First-principles data

Task: estimate the GAM result for Cu₃Au₅ (P4/mmm) (remark: doubtful: it relaxed to a cell whose proportions differ from the given one's by over 8%).
Answer: formation energy 0.0 eV/atom

Q: What does PET-MAD-S 1.6 (machine-learned potential) give for AlPt₂ (Pnma) (+1.2% isotropic strain within the (010) plane)?
A: The volume is 15 Å3/atom.